Simulation summary

Task: estimate the LDA result for Ruddlesden-Popper Ba₂O₄Sn (space group No. 139) (-1% uniaxial strain along [110]) (remark: doubtful).
Answer: harmonic mean of the directional hole effective masses 1.775 m0

Task: estimate the r2SCAN result for HfNaO₅P (space group No. 15) (remark: doubtful: two programs disagree under PBEsol).
Answer: atomic volume 12 A^3/atom

Q: What does r2SCAN give for Al₆Co₅Pd (space group No. 65)?
A: The net magnetic moment μ is 0.2 μ_B/atom.

Task: estimate the r2SCAN result for Ba5SrTi4O14 (space group Amm2) (-0.5% uniaxial strain along [001]).
Answer: strain-induced change in total energy 0.277 meV atom⁻¹ and stress along the uniaxial loading direction (positive for tension) -0.927 GPa